Calculated properties

freestanding (101)-oriented HfO$_{2}$ thin film 8 cation layers thick, cut from the ferroelectric orthorhombic Pca2_1 phase, polar axis c, with 1 × (NH2⁻ added on the positive face and H⁺ added on the negative face) per 36 Å² cell by one-shot HSE06 on r²SCAN+rVV10 orbitals and geometries (remark: this method missed its lab check; sensitive to the arrangement of H; the k-mesh can miss a band edge) -> IE from the bulk valence band edge (P⁺ face) 7.26 eV, bulk-referenced IP on the negative side of the polarization 6.90 eV